{"formula": "La3Ni", "sg": "Pnma", "case": "(100) surface, 10.5 Å film", "xc": "OFR2", "density of states within about 0.2 eV of the Fermi energy [states/eV per atom]": 1.365}
{"formula": "hexagonal intermetallic Hf3RhAu2Al3", "sg": "P-62m", "case": "(10-10) slab, 17.3 Å thick film", "xc": "vdW-DF-cx", "density of states within about 0.2 eV of the Fermi energy [states/eV per atom]": 0.521}
{"formula": "tetragonal titanium molybdenum carbide Ti3MoC4", "sg": "I4/mmm", "case": "(100) slab, 6.4 Å thick film", "xc": "DFT (PBEsol)", "density of states within about 0.2 eV of the Fermi energy [states/eV per atom]": 0.209}
{"formula": "CaNiCN", "sg": "P4/nmm", "xc": "DFT-LDA", "density of states within about 0.2 eV of the Fermi energy [states/eV per atom]": 0.308}
{"formula": "orthorhombic Ga3NAsSb", "sg": "Imm2", "xc": "MS-PBEl", "density of states within about 0.2 eV of the Fermi energy [states/eV per atom]": 0.180}
{"formula": "orthorhombic intermetallic ScRh6Ga5", "sg": "Cmmm", "case": "(010) slab, 6.4 Å thick film", "xc": "r²SCAN+SOC", "density of states within about 0.2 eV of the Fermi energy [states/eV per atom]": 0.510}
{"formula": "monoclinic intermetallic Sr3Pd2Sn3", "sg": "C2/m", "case": "(010) slab, 11.7 Å thick film", "xc": "HSE06 hybrid DFT", "density of states within about 0.2 eV of the Fermi energy [states/eV per atom]": 0.508}
{"formula": "LaScNi2Sn2", "sg": "P-3m1", "case": "(10-10) surface, 7.6 Å film", "xc": "HSE06 hybrid DFT", "density of states within about 0.2 eV of the Fermi energy [states/eV per atom]": 0.550}
{"formula": "tetragonal tungsten titanium carbide WTi3C4", "sg": "I4/mmm", "case": "(100) slab, 8.6 Å thick film", "xc": "r2SCAN meta-GGA", "density of states within about 0.2 eV of the Fermi energy [states/eV per atom]": 0.232}
{"formula": "Si2CGe", "sg": "C2/m", "case": "(010) surface, 8.8 Å film", "xc": "MVS", "density of states within about 0.2 eV of the Fermi energy [states/eV per atom]": 0.243}
{"formula": "hexagonal intermetallic U2Ni3Al", "sg": "P6_3/mmc", "case": "(10-10) slab, 8.9 Å thick film", "xc": "r2SCAN meta-GGA", "density of states within about 0.2 eV of the Fermi energy [states/eV per atom]": 0.944, "spin polarization near the Fermi level [%]": 17.69, "largest local magnetic moment (spin contribution) [μB]": 2.221}
{"formula": "CaMn2NP", "case": "thin (100)-oriented layer, ≈7-Å-thick layer with the outermost Mn substituted by Zn, indices in the ordered crystal's lattice basis", "xc": "DFT (PBEsol)", "density of states within about 0.2 eV of the Fermi energy [states/eV per atom]": 0.644, "spin polarization near the Fermi level [%]": -11.05, "largest local magnetic moment (spin contribution) [μB]": 0.563}
{"formula": "BaPt2GeBi", "sg": "P21/m", "case": "(100) surface, 14.3 Å film", "xc": "HISS", "density of states within about 0.2 eV of the Fermi energy [states/eV per atom]": 0.391}
{"formula": "intermetallic PtNiAl2", "case": "thin (110)-oriented layer, thickness of about 8 Å, with substitution of the outermost Al by Fe", "xc": "r2SCAN meta-GGA", "density of states within about 0.2 eV of the Fermi energy [states/eV per atom]": 0.723, "spin polarization near the Fermi level [%]": -45.07, "largest local magnetic moment (spin contribution) [μB]": 3.379}
{"formula": "hexagonal scandium zinc aluminum silicide Sc3ZnAl3Si2", "sg": "P-62m", "xc": "SG4", "density of states within about 0.2 eV of the Fermi energy [states/eV per atom]": 0.528}
{"formula": "SrAu3Si2", "sg": "C2/m", "case": "(100) surface, 7.3 Å film", "xc": "HISS", "density of states within about 0.2 eV of the Fermi energy [states/eV per atom]": 0.310}